Crystal; System; Method; Remark; Base-10 logarithm of the desorption rate constant in s⁻¹ at 200 °C; Base-10 logarithm of the desorption rate constant in s⁻¹ at 300 °C; Base-10 logarithm of the desorption rate constant in s⁻¹ at 400 °C
CH2CHCCH(ads) on Mo(321); -; detailed balance with unit sticking on rev-vdW-DF2; this method missed its lab check on binding energies; -34.3; -24.9; -18.4
Al(C2H5)F2 adsorbed on Al-terminated Al3Ti(110); -; detailed balance with unit sticking on RPBE//rev-vdW-DF2; the same calculation in rev-vdW-DF2 missed its lab check on binding energies; 6.4; 8.4; 9.7
Ir(cod)Cp adsorbed on Ir(211); cod: 1,5-cyclooctadiene; detailed balance with unit sticking on r2SCAN+rVV10//rev-vdW-DF2; the same calculation in rev-vdW-DF2 missed its lab check on binding energies; -9.0; -4.3; -1.0
H2(ads) on Ru(10-15); -; detailed balance with unit sticking on rev-vdW-DF2; this method missed its lab check on binding energies; 7.9; 9.0; 9.7
atomic F adsorbed on Si-terminated Mo3Si(110); -; detailed balance with unit sticking on r2SCAN+rVV10//rev-vdW-DF2; the same calculation in rev-vdW-DF2 missed its lab check on binding energies; -37.4; -28.4; -22.0
TiCl3 adsorbate on the N/Ti-terminated TiN(100) facet; -; detailed balance with unit sticking on rev-vdW-DF2; this method missed its lab check on binding energies; -16.4; -10.5; -6.3
Si-terminated MoSi2(10-11) slab (hexagonal bulk structure) with MoOBr2 adsorbed; -; detailed balance with unit sticking on r2SCAN+rVV10//rev-vdW-DF2; the same calculation in rev-vdW-DF2 missed its lab check on binding energies; -27.7; -19.6; -13.9
RhF4(ads) on Rh(111); -; detailed balance with unit sticking on rev-vdW-DF2; this method missed its lab check on binding energies; -23.8; -16.6; -11.6
atomic Cl adsorbed on Si-terminated MnP-type RhSi(011) (axes b < a < c); -; detailed balance with unit sticking on RPBE//rev-vdW-DF2; the same calculation in rev-vdW-DF2 missed its lab check on binding energies; -20.6; -14.5; -10.3
RuF5 adsorbed on Al-terminated RuAl(100); -; detailed balance with unit sticking on optB88-vdW//rev-vdW-DF2; the same calculation in rev-vdW-DF2 missed its lab check on binding energies; -78.6; -61.7; -49.8
SiHF3 on the Si-terminated (111) surface of CoSi2; -; detailed balance with unit sticking on optB88-vdW//rev-vdW-DF2; the same calculation in rev-vdW-DF2 missed its lab check on binding energies; 12.8; 13.1; 13.2
AlH2(CH3) on the Al-terminated (110) surface of Al3Ta; -; detailed balance with unit sticking on rev-vdW-DF2; this method missed its lab check on binding energies; -4.7; -0.8; 1.9